crystal	symmetry	system	theory	remark	result
gaseous ZnCp2	-	name: bis(cyclopentadienyl)zinc	r²SCAN-D4//ωB97X-D3(BJ)	not checked against measurements	first vertical ionization energy 7.40 eV; adiabatic ionization potential 7.27 eV; electron affinity (adiabatic, anion rearranged) 0.61 eV; VDE (rearranged anion) 1.89 eV
excess Ru atom in borophosphosilicate glass with B/Si = 3/14 and P/Si = 2/14	-	q = +1 e, Fermi level in mid-gap, arithmetic mean over the global-minimum sites of the cells	HSE06 on r²SCAN geometries	not checked against measurements; the glass is a bond-switching model	E_sol (ref. free Ru atom) -2.23 eV
lone carbon adatom on monolayer MoS2	-	-	r²SCAN+rVV10	-	nearest-neighbor S distance at the saddle point of the minimum-barrier hop 1.63 Å; saddle-point height over the outermost atom of the clean surface, lowest-energy hopping path 1.23 Å; q_Bader at the saddle point of the easiest hop -0.27 e; abs(μ_spin) on the adatom (Hirshfeld, easiest-hop saddle) 0.00 Bohr magnetons
bare molybdenum(110)	-	tetrakis(dimethylamido)molybdenum adsorbed on a full inhibitor layer of butanethiol (bound by BuSH → C4H9S* + ½ H2; 5.9 per nm²), less one molecule per cell,, surface cell area 1.54 nm², p = 10 Pa	transition-state theory on rev-vdW-DF2//r²SCAN+rVV10	not checked against measurements; its electronic state is in doubt; with estimated vibrations	lg θ_eq for molecular adsorption at 250 °C, with no reactions considered -10.4
gaseous InMe2(O2CH)	-	name: (formato)dimethylindium	PBE0-D3(BJ)//ωB97X-D3(BJ)	not checked against measurements	first vertical ionization energy 9.66 eV; adiabatic ionization potential 8.73 eV; electron affinity (adiabatic, anion rearranged) 0.40 eV; VDE (rearranged anion) 1.82 eV
4H-SiC	No. 186	Cl on the C site (Cl_C), 4H polytype, charge +2, spin 1/2, on the hexagonal site of C, about Cs symmetry, nucleus: Si with 4 C at 1.87 to 1.90 Å, 3.15 Å from the atom with the most spin, mean of 2 alike	HSE06	the isotropic part lacks core polarization	isotropic part of the ²⁹Si hyperfine tensor -20.5 MHz; ²⁹Si anisotropic hyperfine parameter b (with A∥ = a + 2b) -1.40 MHz
amorphous SiBCN with 8 at.% H (Si28B24N54C8H10 model)	-	reaction B-C + HF → B-F + H-C of one molecule with one B-C bond, for a single 1.59 Å bond selected for its low transition-state energy, attacked B coordinated by 2 N and 1 C, leaving C by 3 B and 1 Si at 99°, 116° and 126° to that bond	r²SCAN+rVV10	the glass is a bond-switching model; this glass's gap and easiest reactions may be those of defects	change in zero-point energy on forming the prereaction complex from the gas-phase molecule and the empty glass 0.06 eV; zero-point energy (ZPE) contribution to the transition state energy, referenced to the isolated molecule and the empty glass -0.05 eV; ZPVE contribution to the reaction energy ΔE_r (w.r.t. the gas-phase reactant and guest-free glass) 0.15 eV
low-density a-InGaZnO4 model with ρ = 5.53 g·cm⁻³	-	Zn atom (bonded to 3 O; to 4 O without the defect; 3.27 Å from the defect) at an O vacancy (charge +2; the missing O was bonded to 2 In and 2 Zn; nearest metals In at 2.0 Å, Zn at 2.5 Å, In at 2.6 Å, Zn at 3.1 Å and Zn at 3.3 Å)	r²SCAN	such values missed their lab check; a learned potential made the glass; includes a lasting rearrangement of the glass	⁶⁷Zn NMR quadrupolar coupling parameter C_Q 41.9 MHz; quadrupolar asymmetry parameter η_Q 0.14
initially bare (110)-oriented rutile TiO2 after replacement of 3.5 × 10¹⁴ O atoms/cm² with 2 Br per atom removed	-	simulation cell with a 1.15 nm² cross-section parallel to the surface	rev-vdW-DF2//r²SCAN+rVV10	sensitive to the slab's thickness	ΔE_vac vs. the unmodified surface (referenced to the potential deep in the slab) 0.69 eV
(0001) face of bare ruthenium	-	ordered monolayer of the thiol C11H24S (R-SH → RS* + ½ H2, R = undecyl)	optB88-vdW on rev-vdW-DF2 geometries	not checked against measurements; a small difference, which magnifies errors	grafting energy per additional molecule between grafting densities of 3.97 and 4.54 nm⁻² (negative = favourable) -3.1 eV; grafting energy per additional molecule between grafting densities of 4.54 and 5.29 nm⁻² (negative = favourable) -3.0 eV
Ta3N5	No. 63	interstitial As atom (As_i), μ_i = μ_i(pure element) for every species	HSE06	a lower state may be missing; not checked against measurements	defect formation energy E^f for a mid-gap Fermi level 1.08 eV; ground-state defect charge for E_F − E_V = E_g/2 3 e; defect formation energy ΔH_D,q (q = +3, E_F = E_V) -2.32 eV; defect formation energy ΔH_D,q (q = +1, E_F = E_V) 1.19 eV; defect formation energy ΔH_D,q (q = -1, E_F = E_V) 5.48 eV
cubic diamond (C)	-	Mg at a substitutional site (Mg_C), charge 0, spin 1, about C3v symmetry, nucleus: C with 4 C at 1.54 to 1.56 Å, 2.53 Å from the atom with the most spin, mean of 3 alike	HSE06	-	principal ¹³C hyperfine coupling constant of smallest magnitude 2.05 MHz; intermediate-magnitude principal value of the ¹³C hyperfine tensor 3.64 MHz; ¹³C hyperfine principal value A_zz (largest in magnitude) 4.27 MHz; part of the ¹³C hyperfine constant a_iso due to core-electron spin polarization -0.85 MHz
breakup of the free negative ion GaH2Br⁻ into GaHBr and H⁻ fragments	-	-	ωB97M-V//ωB97X-D3(BJ)	not checked against measurements	energy of dissociation at 0 K 3.31 eV
elementary step CH2NH* + * → CH2* + NH* on Si-terminated TaSi2(10-12)	-	-	harmonic transition-state theory on optB88-vdW//rev-vdW-DF2	the same calculation in rev-vdW-DF2 missed its lab check on barriers; the surface itself rearranges	log10(k_f/s⁻¹) at 200 °C 3.8; log10(k_f/s⁻¹) at 300 °C 5.5; log10(k_f/s⁻¹) at 400 °C 6.7; base-10 logarithm of the per-site reverse rate constant in s⁻¹ at 300 °C and unit coverages -4.3; log10 of the reactive sticking coefficient at 300 °C 0.0
H-covered Ni(110) at a coverage of 11.8 H atoms/nm², starting from the clean surface	-	removal of one surface atom as Ni(g), simulation cell with a 0.68 nm² cross-section parallel to the surface	r²SCAN+rVV10	not checked against measurements; an upper bound; its electronic state is in doubt	minimum removal energy over the sites sampled, any ligands coming from the surface 5.21 eV
wurtzite AlN with Gd on 16.7% of the cation sites	-	(0001) film at +2% biaxial strain, one quasi-random Al40Gd8N48 cell	r²SCAN+rVV10	-	effective CN of Al 3.9; average bond length of Al 1.926 Å; effective CN of Gd 4.1; average bond length of Gd 2.261 Å; effective CN of N 3.6; average bond length of N 1.942 Å
gaseous Mo(CO)2(PH3)⁺	-	doublet, cation of: dicarbonyl(phosphine)molybdenum	B2GP-PLYP-D3(BJ)//ωB97X-D3(BJ)	a ground state's spin is unsure	E_elec(S = 3/2) − E_elec(S = 1/2) 0.33 eV
an extra Cd atom in organosilicate glass (SiCOH) with two methyl groups to three Si	-	charge 0, mean over cells	PBEsol on r²SCAN geometries	not checked against measurements; the glass is a bond-switching model	effective migration barrier over 10 Å, measured from the lowest site 0.47 eV
reaction RuO2Br2(g) + e⁻ → RuO2Br⁺(g) + Br(g) + 2e⁻	-	-	r²SCAN-D4//ωB97X-D3(BJ)	not checked against measurements; a ground state's spin is unsure	thermochemical onset at 0 K 12.12 eV
α-Al2O3	-	diffusion of interstitial Zn, path: the lowest for long-range travel, charge +2	HSE06	not checked against measurements	migration barrier 2.23 eV
RuAl	Pm-3m	Ti on Al's site	PBEsol + defect scattering theory	not checked against measurements	dρ_0/dc (c → 0) 3.02 μΩ cm per at.%
amorphous ternary oxide containing indium and zinc in a mole ratio of 1 to 3	-	Zn atom (bonded to 4 O; 3.72 Å from the defect) at an O vacancy (charge +2; the missing O was bonded to 1 In and 3 Zn; nearest metals Zn at 1.9 Å, In at 2.6 Å, Zn at 2.7 Å, Zn at 2.7 Å and Zn at 3.1 Å)	HSE06 on r²SCAN geometries	such values missed their lab check; a learned potential made the glass; the sign means little, as η is near 1	⁶⁷Zn NMR quadrupolar coupling parameter C_Q -19.3 MHz
adsorbed CH3C on the Al/Ir-terminated (110) surface of IrAl	-	1.02 nm² of surface per periodic cell	optB88-vdW//rev-vdW-DF2	not checked against measurements; at best metastable in rev-vdW-DF2; a forced packing, past saturation	average formation energy per adsorbate at a coverage of 11.7 nm⁻², relative to gas-phase CH4 and H2 3.17 eV
the gas-phase reaction Si(CH3)2(N(CH3)2)2 + Si(NH2)4 → Si(CH3)2(NH2)(N(CH3)2) + Si(NH2)3(N(CH3)2)	-	second reactant: a molecular model of an amino group; surface modeled: silicon nitride	transition-state theory with Eckart tunneling on PBE0-D3(BJ)//ωB97X-D3(BJ)	not checked against measurements; one step's saddle wasn't found in DFT	log10 k at 100 °C (high-pressure limit, k in cm³ molecule⁻¹ s⁻¹) -33.7; log10 k at 200 °C (high-pressure limit, k in cm³ molecule⁻¹ s⁻¹) -30.1; log10 k at 300 °C (high-pressure limit, k in cm³ molecule⁻¹ s⁻¹) -27.7; log10 k at 400 °C (high-pressure limit, k in cm³ molecule⁻¹ s⁻¹) -26.0
ordered Hf0.5Zr0.5O2	No. 7	oxygen divacancy (V_O–V_O), polar orthorhombic phase, Hf and Zr in alternate (001) planes, charge -1, spin 1/2, on the O site with 2 Hf and 2 Zr at a mean 2.19 Å and the O site with 2 Hf and 2 Zr at a mean 2.19 Å, about C1 symmetry, nucleus: Zr with 6 O at 2.09 to 2.33 Å, 3.44 Å from the atom with the most spin	PBEsol on HSE06 geometries	this charge is never the stable one	integrated spin magnetization in the atom's Voronoi volume 0.081 electrons
the gas-phase ion-pair formation e⁻ + Se(SH) → Se⁺ + SH⁻ + e⁻	-	-	ωB97M-V//ωB97X-D3(BJ)	not checked against measurements	thermochemical onset at 0 K 10.13 eV
[VO3F]2- in aqueous media	-	singlet tetrahedral complex	B3LYP-D4/C-PCM with 12 explicit outer waters	-	average first-shell V–F distance 1.833 Å; average V=O bond length 1.671 Å; number of H-bonds donated by the solute to the outer waters 0.00; number of hydrogen bonds accepted from outer-sphere water molecules 8
the gas-phase dissociative ionization e⁻ + NiBr(NH2) → Ni(NH2) + Br⁺ + 2 e⁻	-	-	B2GP-PLYP-D3(BJ)//ωB97X-D3(BJ)	not checked against measurements; spin-contaminated; an electronic state is unsure	thermochemical onset at 0 K 15.77 eV
Br in place of one Si atom in the top plane of the Ru/Si-terminated CsCl-type RuSi(110) surface	-	Br relaxes off the site	rev-vdW-DF2	-	vertical position of Br above the clean surface's outermost atoms 1.70 Å; off-centre displacement of the bromine atom 2.01 Å; d_min(Br–Ru) 2.58 Å; Bader net atomic charge Q(Br) -0.36 e; Δr_max (host atoms) 0.16 Å
amorphous ternary oxide containing indium and gallium in a mole ratio of 1 to 5	-	Ga atom (bonded to 4 O; 3.75 Å from the defect) at an O vacancy holding one H (charge -1; as H on metal; the missing O was bonded to 3 Ga; nearest metals Ga at 1.6 Å, In at 1.8 Å, Ga at 2.1 Å, Ga at 3.1 Å and Ga at 3.4 Å)	HSE06 on r²SCAN geometries	such values missed their lab check; a learned potential made the glass; metals trap two of the electrons, and in HSE06 such forms are almost never as stable as charge +1; the sign means little, as η is near 1	nuclear quadrupole coupling constant C_Q of ⁷¹Ga 18.3 MHz
InGaZnO4 (R3m) with Ti on 4% of the Ga sites (4.9×10²⁰ cm⁻³)	-	crystal with Ga and Zn in separate layers, periodic array of neutral dopants, at the undoped r2SCAN lattice, no spin-orbit coupling	LAK on r²SCAN geometries	the same calculation in HSE06 missed its lab check	optical effective mass along the c axis (undoped host, rigid bands, same electron concentration) 0.361 m0; optical effective mass for E ⊥ c (pure host, rigid bands, equal electron count) 0.358 m0
polar orthorhombic (Pca21) ZrO2 with Se on 6.25% of the anion sites	-	no applied stress or strain, modeled with a Zr32O60Se4 cell	r²SCAN+rVV10	-	ρ 6.123 g/cm^3; effective frequency of the polar phonons 278 cm⁻¹